First-principles data

* sublimation 1/2 In2(mmp)2(Me)4(s) → InC7H17O2(g), molecular solid, P21/c, 2 f.u. per primitive cell: PBE0-D4//rev-vdW-DF2 (remark: the same calculation in rev-vdW-DF2 missed its lab check on differences between like compounds) E_sub (no ZPE or thermal corrections) 141.9 kJ/mol, sublimation enthalpy at 298 K from the static energy with a −2RT correction 136.9 kJ/mol
* otherwise clean GaN(11-20), reaction H2(g) + C2H5* → H* + C2H6(g) (exchange with a surface group; the molecule's H atom bonds to the surface group's C atom, and the rest of the molecule stays on the surface) at a surface Ga atom, a neighbouring N bears H, 1.14 nm² cell: transition-state theory on RPBE//r2SCAN+rVV10 (remark: not checked against measurements) log10(rate/s⁻¹) per free site from the gas at 1 Torr, 700 °C -4.9, log10(rate/s⁻¹) per free site from the gas at 1 Torr, 900 °C -3.4, log10(rate/s⁻¹) per free site from the gas at 1 Torr, 1100 °C -2.3